First-principles data

Formula & System & Theory & Remark & Result \\
\hline
wurtzite-type Al₀.₈₃Sc₀.₁₇N with gallium substituted on 33.3% of the cation sites & zero stress, one Al₂₄Ga₁₆Sc₈N₄₈ special quasirandom structure (SQS) & r2SCAN+rVV10 & - & mass density ρ 4.288 g/cm^3; effective polar phonon frequency perpendicular to c 602 cm^-1; effective polar phonon frequency along c 536 cm^-1 \\
amorphous indium gallium oxide with an atomic In:Ga ratio of 3:1 & metal atom (of those within 4 Å) whose 1s level changes most at an O vacancy (charge +2) & r2SCAN ΔSCF & not checked against measurements; a learned potential made the glass; some sites include a lasting rearrangement of the glass & 1σ spread of the Ga 2p core-level binding-energy shift over 4 sites where that atom is Ga 0.47 eV; 1σ spread of the In 3d core-level binding-energy shift over 12 sites where that atom is In 0.26 eV \\
Σ57 (445)[1-10] symmetric tilt grain boundary in fcc Rh & - & LAK + Landauer transport & the same calculation in r2SCAN missed its lab check & specific resistance 0.226 fΩ m²; average probability of electron reflection 33.6 %; specific Landauer conductance (per unit area) 1.490 ×10¹⁵ S/m² \\
vacuum-separated Hf₀.₅Zr₀.₅O₂ (001) slab containing 8 cation layers and constructed from the monoclinic structure (space group P21/c) & interleaved Hf and Zr atomic planes, adsorbate-free & r2SCAN+rVV10 & not checked against measurements & mean bond distance from O to its 2 nearest-neighbor cations at the surface where the vacuum level is higher 2.04 Å; average Bader charge of 2-fold cation-coordinated oxygen at the higher-vacuum-level surface -1.28 e; mean bond distance from O to its 3 nearest-neighbor cations at the surface where the vacuum level is higher 2.05 Å; average Bader charge of 3-fold cation-coordinated oxygen at the higher-vacuum-level surface -1.28 e; mean bond distance from O to its 4 nearest-neighbor cations at the surface where the vacuum level is higher 2.24 Å; average Bader charge of 4-fold cation-coordinated oxygen at the higher-vacuum-level surface -1.37 e \\
homogeneous gas-phase silylation step Al(CH₃)₂Cl + SiH₄ → Al(SiH₃)(CH₃)Cl + CH₄ & - & ωB97M-V//ωB97X-D3(BJ) & not checked against measurements & molar reaction enthalpy ΔrH at T = 298 K 7.6 kJ/mol; reaction Gibbs energy ΔrG at 100 °C and 1 bar 5.5 kJ/mol; reaction Gibbs energy ΔrG at 200 °C and 1 bar 5.1 kJ/mol; reaction Gibbs energy ΔrG at 300 °C and 1 bar 4.7 kJ/mol; reaction Gibbs energy ΔrG at 400 °C and 1 bar 4.4 kJ/mol \\
W native oxide, modeled as a-WO₃ with 4.1 OH/nm² & reaction Ru(tmm)(CO)3 → Ru(tmm)(CO)2* + CO (Ru(tmm)(CO)3 = tricarbonyl(trimethylenemethane)ruthenium) at a full inhibitor layer of butylphosphonic acid (bound by BuPO3H2 + OH* → PC4H10O3* + H2O; 1.4 per nm²), 1.46 nm² surface unit cell, gas-phase pressure of 10 Pa & transition-state theory on HSE06-D3(BJ)//r2SCAN+rVV10 & not checked against measurements; an unconfirmed saddle; one patch of a glass that a learned potential made; with estimated vibrations & base-10 logarithm of the unimolecular rate constant from the adsorbed state in s⁻¹ at 250 °C -3.8 \\
near-interfacial V_O defect with one H atom added, a-Al₂O₃ on a-InGa₃Zn₂O₈ & depth in a-InGa₃Zn₂O₈ = 0.3 Å, relative to interface 1 & TASK & one site in one model; shallow levels aren't counted; the passivant doesn't stay bonded at the defect; includes a wider rearrangement of the stack; its depth differs with its charge & most stable defect charge state with the Fermi energy at the amorphous InGa₃Zn₂O₈ valence-band edge 3 e; charge state of lowest formation energy at the conduction band minimum of amorphous InGa₃Zn₂O₈ 1 e \\
amorphous InGaZnO4 & H atom (neighbours Zn at 1.73 Å (which has 4 O); nearest O at 2.42 and 2.46 Å) with the most spin in its sphere at interstitial H (charge 0; as H on metal; nearest metals Zn at 1.7 Å, Zn at 2.7 Å, Zn at 2.8 Å, Ga at 2.9 Å and Zn at 3.0 Å) & LAK on r2SCAN geometries & a learned potential made the glass; this form is never the stable one in HSE06 & one-third of the trace of the ¹H hyperfine tensor 1030 MHz; ¹H A-tensor principal value (smallest by absolute value) 1030 MHz; ¹H A-tensor principal value (middle by absolute value) 1030 MHz; principal ¹H hyperfine coupling constant of greatest magnitude 1032 MHz \\
non-crystalline Si₃N₄ with 4.3 surface NH₂ and 4.3 surface NH per square nanometer & reaction N-H* + Ru(EtCp)2 → N-Ru(EtCp)* + EtCpH (Ru(EtCp)2 = bis(ethylcyclopentadienyl)ruthenium) at a full inhibitor layer of butylamine (bound by BuNH2 → C4H11N*; 1.7 per nm²), 1.16 nm² surface unit cell, gas-phase pressure of 10 Pa & transition-state theory on optB88-vdW//r2SCAN+rVV10 & not checked against measurements; its edge-sharing tetrahedra may be unusually reactive; one patch of a glass that a learned potential made; the slab has a lower form; with estimated vibrations & kB T² d ln k_des/dT for the gaseous product at 250 °C 0.99 eV; log10 of the first-order rate constant for desorption of the gaseous product in s⁻¹ at 250 °C 8.9 \\
gas-phase ion-pair formation e⁻ + SiHMe(OEt) → SiHMe⁻ + OEt⁺ (rearranged) + e⁻ & - & r2SCAN-D4//ωB97X-D3(BJ) & not checked against measurements & 0 K thermochemical threshold energy 9.33 eV \\
amorphous mixed oxide of indium, gallium and zinc in the atomic proportions 1:3:2 & In atom (neighbours O at 2.10, 2.13, 2.19, 2.27 and 2.45 Å; H at 1.99 Å; nearest metal Ga at 3.00 Å; 1.99 Å from the defect) at an O vacancy holding one H (charge 0; as H on metal; the missing O was bonded to 1 In and 2 Ga; nearest metals Ga at 1.6 Å, Ga at 1.9 Å, In at 2.5 Å, Zn at 3.3 Å and In at 3.5 Å) & LAK on r2SCAN geometries & not checked against measurements; a learned potential made the glass; it may ionize in a larger cell; the isotropic part lacks core polarization; this form is never the stable one in HSE06 & A_iso(¹¹⁵In) 691 MHz; A_min(¹¹⁵In) (hyperfine principal value of smallest magnitude) 656 MHz; principal ¹¹⁵In hyperfine coupling constant of intermediate magnitude 656 MHz; ¹¹⁵In A-tensor principal value (largest by absolute value) 759 MHz \\
orthorhombic Pca2_1 Hf₀.₅Zr₀.₅O₂ doped with Ge on 6.25% of the cation sites, with uncompensated vacancies on 1.56% of the O sites & zero stress, one Hf₁₅Zr₁₅Ge₂O₆₃ special quasirandom structure (SQS) & HSE06 & not checked against measurements & lattice constant a 5.277 Å; lattice parameter b 5.031 Å; unit-cell dimension along the c axis 5.078 Å \\
amorphous HfO2 with 6.7 F per nm² & reaction Hf* + F* + HCOOH(g) → Hf(HCOO)* + HF(g) at a top Hf atom (originally bonded to 5 F and 1 O), 1.19 nm² cell & ωB97M-V//r2SCAN+rVV10 & not checked against measurements; one patch of a glass that a learned potential made; the surface is metastable, as it has a lower form & reaction energy of ligand uptake -0.19 eV \\
gas-phase reaction SiF₃(OSiH₃)⁻ → SiF₃⁻ + SiH₃O & - & ωB97M-V//ωB97X-D3(BJ) & not checked against measurements; the ion is at best metastable & reaction energy for dissociation at 0 K 3.11 eV \\
metathesis reaction Co(CH₂CHCH₂)(CO)₃ + BH₃ → CoH(CO)₃ + BH₂CH₂CHCH₂ in the gas phase & - & r2SCAN-D4//ωB97X-D3(BJ) & not checked against measurements & TS enthalpy at 298 K relative to separated reactants (singlet pathway, step 1 of 2) 52.6 kJ/mol \\
tetragonal O₃SrTi & V_O defect, charge +2, on the O site with 2 Ti at 1.96 Å and 4 Sr at 2.76 Å & r²SCAN & such values missed their lab check, which had only other elements & initial-state Ti 2p BE shift vs. the perfect crystal (avg. of 2 atoms, 2.1 Å from defect center) -0.37 eV; initial-state Sr 3d BE shift vs. the perfect crystal (avg. of 2 atoms, 2.8 Å from defect center) -0.18 eV; initial-state Sr 3d BE shift vs. the perfect crystal (avg. of 2 atoms, 2.9 Å from defect center) -0.20 eV \\